Simulation summary

Task: estimate the RPBE result for PtAl2 (space group Fm-3m) (fluorite-type structure, in uniaxial strain normal to (110), lateral lattice held).
Answer: tensile Cauchy stress σ at a strain of 1.2% 2.12 GPa, tensile Cauchy stress σ at a strain of 3% 5.18 GPa, tensile Cauchy stress σ at a strain of 6% 9.86 GPa, tensile Cauchy stress σ at a strain of 9% 14.0 GPa, tensile Cauchy stress σ at a strain of 12% 17.2 GPa and tensile Cauchy stress σ at a strain of 15% 19.6 GPa

Task: estimate the GGA-PBEsol result for CoAl (space group Pm-3m) (under a constant hydrostatic pressure of 8 GPa, in tension along [111], other stresses relaxed, stress and strain counted from the hydrostatic state).
Answer: tensile Cauchy stress σ at a strain of 30% 34.3 GPa and tensile Cauchy stress σ at a strain of 32.5% 33.6 GPa

Q: What does RPBE give for an ordered alloy with Mn on 1 of 16 Cu sites in Cu (space group Fm-3m) (neutral Cu15Mn cell of symmetry Im-3m, in tension along [110], other stresses relaxed)?
A: The tensile Cauchy stress σ at a strain of 10% is 3.67 GPa.

Task: estimate the RPBE result for an ordered alloy with Ge on 1 of 16 W sites in W (space group Im-3m) (neutral W15Ge cell of symmetry Pm-3m, in tension along [100], other stresses relaxed).
Answer: tensile Cauchy stress σ at a strain of 13.8% 21.7 GPa, tensile Cauchy stress σ at a strain of 15% 21.6 GPa and tensile Cauchy stress σ at a strain of 17.5% 19.8 GPa